We ran DD-PBE0 on interstitial O in amorphous InGaZnO4 (at a site where it rests at charge 0 as a peroxide ion, with O bonded to In at 2.22 Å, and O bonded to Ga at 1.92 Å, Ga at 2.08 Å, In at 2.39 Å) (remark: a learned potential made the glass; not checked against measurements, and a related check on crystals missed; a single hole may be bound too weakly; one site in one model; a lower form exists; includes a lasting rearrangement of the glass) and found that its transition level below conduction band (-1/-2) is 1.74 eV and its transition level above valence band (-1/-2) is 1.86 eV. We ran rev-vdW-DF2 on B-site Zr substitutional in a freestanding hexagonal BN sheet (remark: the conduction band edge is a weakly bound state; such values missed their lab check) and found that its transition level below conduction band (+1/0) is 2.90 eV.